Simulation summary

Crystal	Symmetry	Functional	Remark	Bulk modulus [GPa]	observed
WTiSiGe<sub>3</sub>	Amm2	PET-OMAD-S (machine-learned potential)	-	153	-
MnGaAl	P42/mmc	SevenNet-l3i5 (machine-learned potential)	-	102	-
NiGa<sub>2</sub>Se<sub>4</sub>	I-42m	PET-OMat-S (machine-learned potential)	-	31	-
LaHTeS	Pm	MACE-MPA-0 (machine-learned potential)	-	25	-
ordered SrZr<sub>0.5</sub>Ti<sub>0.5</sub>O<sub>3</sub>	C2/m	SevenNet-0 (machine-learned potential)	-	157	-
hcp iridium	P6<sub>3</sub>/mmc	GGA-PBEsol	-	384	Ir (Fm-3m): bulk modulus 357 GPa
ordered Zn<sub>0.5</sub>Hg<sub>0.5</sub>Se<sub>0.5</sub>S<sub>0.25</sub>Te<sub>0.25</sub>	Pm	GGA-PBEsol	-	55	-
YLuHgO<sub>2</sub>	I4mm	MACE-MPA-0 (machine-learned potential)	doubtful: it relaxed to a cell whose proportions differ from the given one's by over 8%	63	-
ordered Hf<sub>0.75</sub>Ti<sub>0.25</sub>NBr	Pm	MACE-MPA-0+D3(BJ) (machine-learned potential)	-	58	-
NiAuIn<sub>4</sub>	P4/mmm	GGA-PBEsol	-	86	-
Mg<sub>3</sub>PtZn<sub>3</sub>Ge<sub>2</sub>	P-62m	HSE06	-	77	-
ordered MgZn<sub>0.25</sub>Cd<sub>0.75</sub>In	P-43m	HSE06	-	41	-
Sr2TaNbO7	Cm	GGA-PBEsol	-	86	-
Pd<sub>2</sub>CuSn	I4/mmm	MACE-MPA-0 (machine-learned potential)	-	130	-
NaSr<sub>2</sub>SbO	P4/mmm	GGA-PBEsol	-	50	-
TiNiCuAl	F-43m	PET-OMAD-S (machine-learned potential)	-	149	-
Lu2SiS	R-3m	HSE06	-	73	-
TiMo<sub>2</sub>SiC<sub>2</sub>	P6<sub>3</sub>/mmc	GGA-PBEsol	-	260	-
NbHf<sub>2</sub>SiC<sub>4</sub>	P3m1	GGA-PBEsol	-	174	-
ScCu<sub>4</sub>Al	F-43m	SevenNet-0 (machine-learned potential)	-	111	-
Ba2SbBr	R-3m	PET-OMAD-S (machine-learned potential)	-	22	-
CaCuAs	P6<sub>3</sub>/mmc	GGA-PBEsol	-	71	-
La<sub>3</sub>Si<sub>2</sub>N<sub>3</sub>O<sub>4</sub>	I-4m2	GGA-PBEsol	-	196	-
Sc<sub>2</sub>YGaN<sub>4</sub>	C2/m	GGA-PBEsol	-	192	-